r2SCAN+rVV10 predicts that Rb3Sc3ThTe8 [R-3m] has a cV(298 K) of 0.222 J/g·K.
DFT-r2SCAN predicts that trigonal N8 O6 P6 Sr3 [P3̄, no. 147] has a cV(298 K) of 0.536 J/g·K.
r2SCAN+rVV10 predicts that monoclinic cesium aluminum antimonide Cs₆AlSb₃ [P2₁/m, no. 11] has a cV(298 K) of 0.205 J/g·K.
DFT-r2SCAN predicts that trigonal lithium rhodium sulfide LiRhS₂ [P3̄m1, no. 164] has a cV(298 K) of 0.505 J/g·K.
r2SCAN+rVV10 predicts that tetragonal silver gallium aluminum telluride Ag₂GaAlTe₄ [I4̄, no. 82] has a cV(298 K) of 0.232 J/g·K.
DFT-r2SCAN gives cubic rubidium sodium rhodium fluoride Rb₂NaRhF₆ [Fm3̄m, no. 225] a cV(298 K) of 0.532 J/g·K.
DFT-r2SCAN predicts that LaBiO2Se [P21/m] has a cV(298 K) of 0.243 J/g·K.
r2SCAN+rVV10 gives hexagonal barium indium phosphide BaIn₂P₂ [P6₃/mmc, no. 194] a cV(298 K) of 0.273 J/g·K.